Calculated properties

Mo (110)/antifluorite-structured Na2O (111) stack by r2SCAN+rVV10 (remark: this method failed a lab check: a work of adhesion's change between two substrates) -> work of separation 0.580 J/m², work of adhesion (at most twice the metal's surface energy) 0.579 J/m², contact angle 146 degrees
Mg0.5Hg0.5S/Cd0.625Hg0.375S heterostructure, strained to GaAs (001) by HSE06 + SOC -> electron barrier from the first layer into the second -0.424 eV, hole barrier from the first layer into the second -0.291 eV, theoretical first layer's gap 2.01 eV, theoretical second layer's gap 1.29 eV
cubic CsBr (110)/cubic perovskite SrMnO3 (110) heterostructure by r2SCAN+rVV10 with HSE06 band edges -> valence offset (film less substrate) -0.336 eV, conduction offset (film less substrate) 3.28 eV
scheelite-type CaZnF4 (112)/orthorhombic YF3 (101) by r2SCAN+rVV10 -> work of separation 1.09 J/m², shortest distance across 2.07 Å, interface dipole 0.302 eV
O in Al at 900 K by r²SCAN -> free energy of segregation to grain boundaries -0.316 eV, segregation energy at the deepest site -0.207 eV, volume added per dissolved atom 9.61 Å³
P63mc CdS(11-20) on I41/a NbO2(101) by r2SCAN+rVV10 with HSE06 band edges -> valence offset (film less substrate) -1.47 eV, conduction offset (film less substrate) -0.798 eV
body-centered cubic Ta (110)/cubic Ag2O (110) by r2SCAN+rVV10 -> shortest distance across 1.96 Å, interface dipole 0.977 eV
3C-Ag (110)/hexagonal SrP (10-10) by r2SCAN+rVV10 (remark: this method failed a lab check: work of separation) -> work of separation 1.55 J/m²
Mg1 N5 Ti4 in No. 87 by r²SCAN -> bulk modulus 272 GPa
rhombohedral AlF3 (01-12)/hexagonal CdS (11-20) heterostructure by r2SCAN+rVV10 with HSE06 band edges -> valence offset (film less substrate) -4.91 eV, conduction offset (film less substrate) 3.64 eV
rock-salt barium oxide in No. 225 by r²SCAN -> density 5.97 g/cm³, energy above competing phases -514 meV/atom, cohesive energy 5.19 eV/atom [observed: density = 5.992 g/cm³ (cubic, single crystal, 298 K), cohesive energy = 235 kcal/mol, or 5.095 eV per atom (rock salt)]
ReO3-type ScF3 (110)/cubic CdTe (110) by r2SCAN+rVV10 -> work of separation 0.452 J/m², shortest distance across 2.30 Å, interface dipole 1.56 eV
delafossite PtCoO2 (01-12)/cubic BaNbO3 (110) by r2SCAN+rVV10 -> work of separation 1.55 J/m², shortest distance across 1.86 Å, contact potential 1.93 eV
MoSi2 on BP(001) by r2SCAN with HSE06 band edges (remark: this method failed a lab check: a barrier's change between two contacts on one III–V crystal; this method failed a lab check: a barrier's change between two nitrides or other such compounds on Si or Ge) -> electron barrier 1.53 eV, hole barrier 0.417 eV
hexagonal MnSb (10-10) on top of cubic La2O3 (110) by r2SCAN+rVV10 with HSE06 band edges (remark: this method failed a lab check: a barrier's change between two metals on one substrate) -> electron barrier 1.68 eV, hole barrier 3.23 eV
C4 Ta1 Zr3 in No. 221 by r²SCAN -> energy given off on taking up solid Cu 0.00 eV per Cu atom, mass that the first step takes up as Cu 0.0 %